Within PET-MAD-S 1.6 (machine-learned potential), IrSn2Pb2 (space group Pnc2) is found to have a shear modulus (Hill average) of 24.35 GPa, a Young's modulus (Hill average) of 62.59 GPa, a highest zone-centre vibration of the computed cell of 147.8 cm⁻¹, an energy of mixing from IrSn4 and IrPb4 in the P4/nbm structure of 20.04 meV/atom, a Poisson's ratio (Hill average) of 0.285 and a longitudinal speed of sound in a polycrystal of 2.706 km/s.
Within PBEsol, Ge5Si (space group P21/m, No. 11) is found to have a shear modulus (Hill average) of 51.93 GPa, a Young's modulus (Hill average) of 125.8 GPa, a Poisson's ratio (Hill average) of 0.211, a Vickers hardness (empirical estimate) of 7.842 GPa and a longitudinal speed of sound in a polycrystal of 5.403 km/s.
Cd2HgSe5Zn2 (space group R3m, No. 160) was studied in Stillinger-Weber (force field), where its shear modulus (Hill average) equals 27.19 GPa, its Young's modulus (Hill average) equals 70.64 GPa, its elastic constant C11 equals 105.4 GPa, its elastic constant C12 equals 42.51 GPa, its elastic constant C13 equals 35.32 GPa and its elastic constant C33 equals 91.71 GPa.
Within PBEsol, CsHg2Se3TeTl (space group P1, No. 1) is found to have a shear modulus (Hill average) of 7.02 GPa, a Young's modulus (Hill average) of 18.03 GPa, a highest zone-centre vibration of the computed cell of 234.3 cm⁻¹, a median energy of the optical transitions of 3.495 eV, an energy of mixing from CsHg2TlTe4 and CsHg2TlSe4 in the I222 structure of 4.310 meV/atom and a Poisson's ratio (Hill average) of 0.284.